First-principles data

Li4Cr5Ti3O16 (space group P2)
functional: r²SCAN+U
remark: the magnetic order is undecided
largest site-resolved magnetic moment: 2.39 μ_B
magnetization: 0.00 T
energy change from FM to the most stable non-FM ordering: -14 meV per magnetic atom

In2GeS (space group I-42d)
functional: HSE06+D3
E_form: -0.26 eV/atom

1T-platinum ditelluride
functional: r²SCAN
transport spin polarisation P_t (negative for minority spin): 0.00 %
minimum plasma frequency over all directions: 4.13 eV
ω_p (maximum over directions): 4.44 eV
ρλ product: 18.6 10⁻¹⁶ Ω m²
resistivity × electron MFP, best axis: 18.4 10⁻¹⁶ Ω m²
ρ × λ (worst-case axis): 19.1 10⁻¹⁶ Ω m²

6H-Ba3Cr2MoO9
functional: r²SCAN
E_form: -2.78 eV/atom

Dy2GaSn (space group P21/m)
functional: r²SCAN+rVV10
bulk modulus B_0: 77 GPa

tetragonal Rb2KScF6
functional: r²SCAN
E_form: -3.58 eV/atom

(10-1)-oriented α-Fe6Ga5 surface
functional: r²SCAN
specific surface energy: 1.65 J/m^2

LiBe4P3 (space group Cmcm), temperature: 300
functional: r²SCAN
κ_L along the highest-κ direction at 300 K (r2SCAN, BTE): 17.35 W/(m K)
isotopically pure average lattice thermal conductivity at 300 K (r2SCAN, BTE): 12.29 W/(m K)
Γ_4ph/Γ_total of heat-carrying phonons at 300 K (r2SCAN, BTE): 8.7 %
phonon MFP at 50% of cumulative κ_L at 300 K from the Boltzmann transport equation with r2SCAN: 27.2 nm
κ_ph,a (300 K, r2SCAN BTE): 17.35 W/(m K)
lattice contribution to the thermal conductivity along b at 300 K (Boltzmann transport, r2SCAN meta-GGA): 9.10 W/(m K)